First-principles data

DFT (r2SCAN) predicts that a self-trapped hole in monoclinic Cu2GeS3 (space group Cc) (remark: no self-trapped carrier was found) has a trapping energy E_trap of 0.00 eV.
DFT (r2SCAN) predicts that a self-trapped electron in SrMgF4 (space group Cmc21) has a trapping energy E_trap of 0.13 eV, a trap level below the conduction band edge of 2.56 eV and a lattice distortion energy of 2.43 eV.
DFT (r2SCAN) predicts that a self-trapped electron in LaAuO (space group P4/nmm, tetragonal) (remark: The perfect crystal gains by a distortion that a defect or a carrier set off in another calculation, so it is probably unstable at 0 K, and these numbers are for the undistorted form; no self-trapped carrier was found) has a trapping energy E_trap of 0.00 eV.
DFT (r2SCAN) predicts that a self-trapped electron in wurtzite BeSe (space group P63mc) (remark: no self-trapped carrier was found) has a trapping energy E_trap of 0.00 eV.